First-principles data

Compound  Space group  Method  Remark  Highest Γ-point phonon frequency [cm⁻¹]
BaNb<sub>2</sub>O<sub>3</sub>(PO<sub>4</sub>)<sub>2</sub>  R-3m, no. 166  r2SCAN meta-GGA  has imaginary modes; without LO-TO splitting  1192
MnInGaS<sub>4</sub>  R3m, no. 160  r2SCAN+rVV10  without LO-TO splitting  382
AgWSbO<sub>6</sub>  P-31c, no. 163  r2SCAN meta-GGA  without LO-TO splitting  769
Mg<sub>2</sub>NbVO<sub>6</sub>  R3, no. 146  r2SCAN+U  without LO-TO splitting  768
ordered Rb<sub>0.5</sub>K<sub>0.5</sub>BH<sub>4</sub>  R-3m, no. 166  r2SCAN meta-GGA  without LO-TO splitting  2396
Ag2PbO2  C2/c  r2SCAN meta-GGA  without LO-TO splitting  481
PrBi<sub>2</sub>O<sub>4</sub>I  P4/mmm, no. 123  r2SCAN meta-GGA  without LO-TO splitting  510
SrEr2S4  Pnma  r2SCAN meta-GGA  without LO-TO splitting  350
HgCd<sub>2</sub>Se<sub>3</sub>  Cc, no. 9  r2SCAN+rVV10  without LO-TO splitting  193
Y<sub>2</sub>Mo<sub>2</sub>O<sub>7</sub>  I4<sub>1</sub>/a, no. 88  PBEsol+U  without LO-TO splitting  736
SrPd<sub>4</sub>O<sub>8</sub>  R-3m, no. 166  PBEsol+U  without LO-TO splitting  579
Ca<sub>2</sub>MgP<sub>2</sub>  Cmc2<sub>1</sub>, no. 36  r2SCAN meta-GGA  without LO-TO splitting  362
BaCaFe<sub>4</sub>O<sub>7</sub>  Cc, no. 9  r2SCAN+U  without LO-TO splitting  677
Lu(SeO<sub>3</sub>)Cl  Pnma, no. 62  r2SCAN meta-GGA  without LO-TO splitting  878
CsLa<sub>2</sub>CuSe<sub>4</sub>  Cmcm, no. 63  r2SCAN+rVV10  without LO-TO splitting  204
TiPd4Al5  P4/mmm  r2SCAN meta-GGA  without LO-TO splitting  323
CoPdPt<sub>2</sub>O<sub>6</sub>  Cmmm, no. 65  r2SCAN+U  without LO-TO splitting  728
aluminum sulfide  Cc, no. 9  r2SCAN meta-GGA  without LO-TO splitting  507
ordered Mg<sub>0.8</sub>Zn<sub>0.2</sub>O  C2/m, no. 12  r2SCAN meta-GGA  without LO-TO splitting  598
kermesite (antimony oxysulfide)  P-1, no. 2  r2SCAN+rVV10  without LO-TO splitting  629
Zr<sub>3</sub>GaO  Cmcm, no. 63  r2SCAN meta-GGA  without LO-TO splitting  439
CoTiF6  C2/m  r2SCAN+U  has imaginary modes; without LO-TO splitting  657
Al3BN4  Cm  r2SCAN meta-GGA  has imaginary modes; without LO-TO splitting  849
CuGaF<sub>5</sub>  Immm, no. 71  r2SCAN meta-GGA  has imaginary modes; without LO-TO splitting  668
Y<sub>4</sub>MgS<sub>7</sub>  Cm, no. 8  r2SCAN meta-GGA  without LO-TO splitting  337
holmium oxysulfide  P-3m1, no. 164  r2SCAN meta-GGA  without LO-TO splitting  482
ordered Mg<sub>0.5</sub>Cd<sub>0.5</sub>O  Cm, no. 8  r2SCAN meta-GGA  without LO-TO splitting  553
NiCo<sub>3</sub>F<sub>8</sub>  P1, no. 1  r2SCAN+U  without LO-TO splitting  587
potassium manganese chloride  Pnma, no. 62  r2SCAN+U  without LO-TO splitting  279
Ba<sub>3</sub>Sr<sub>2</sub>CaS<sub>6</sub>  C2/m, no. 12  r2SCAN+rVV10  without LO-TO splitting  247
Nd<sub>4</sub>S<sub>3</sub>Br<sub>6</sub>  C2/c, no. 15  r2SCAN+rVV10  without LO-TO splitting  320
LaCo<sub>2</sub>Ge<sub>2</sub>  I4/mmm, no. 139  r2SCAN meta-GGA  without LO-TO splitting  267